At the HSE06 level, the niobium–germanium complex (Nb_Zr–Ge_Zr) in monoclinic zirconia (charge 0, spin 1/2, about C1 symmetry, nucleus: Zr with 7 O at 2.05 to 2.28 Å, 3.65 Å from the atom with the most spin) (remark: hardly checked against measurements for such a metal; this charge is never the stable one; the isotropic part is numerically unsure by about 3 MHz; the isotropic part lacks core polarization) shows a smallest-magnitude principal value of the ⁹¹Zr hyperfine tensor of -5.45 MHz, a ⁹¹Zr principal hyperfine coupling constant of intermediate magnitude of -6.07 MHz and a largest-magnitude principal value of the ⁹¹Zr hyperfine tensor of -10.1 MHz. According to r2SCAN+rVV10, one CO molecule in amorphous As2Se3 (at one cell's bottleneck, centred 2.23 Å from the nearest atom of the undisturbed glass, closest contact C to Se 3.00 Å) (remark: not checked against measurements; a learned potential made the glass; a lower path may be missing) has an energy barrier for permeation from the gas phase to the highest saddle point on the most favourable path through the glass of 0.86 eV, a migration energy Em (deepest site to the peak of the lowest-barrier path across the glass) of 0.96 eV and a ΔE_ZPE for the barrier to permeation of 0.03 eV.